crystal; symmetry; functional; remark; mean electronic relative permittivity; long-wavelength refractive index (mean over directions)
MgCd3Se2Te2; Cmm2; PBEsol; doubtful; 7.682; 2.772
Ba4As5P7; P1; PBEsol; doubtful; 11.90; 3.450